First-principles data

Formula & System & Method & Remark & Result \\
\hline
amorphous form of InGaZnO$_4$ & In atom (bonded to 5 O at 2.06 to 2.20 Å), pristine structure from quench run 5 & r²SCAN with semicore states & such values missed their lab check, which had only other elements; a learned potential made the glass; the sign means little, as η is near 1 & ¹¹⁵In NQCC (C_Q) 86 MHz \\
Rh_n (n = 4) on an α-cristobalite SiO$_2$(101) slab carrying 4.9 surface Si-CH$_3$ units per nm² & - & r²SCAN+rVV10 & this method missed its lab check; reactions weren't searched for, so a lower one may exist & energy difference E(surface bonds broken) − E(lowest intact form) -0.37 eV \\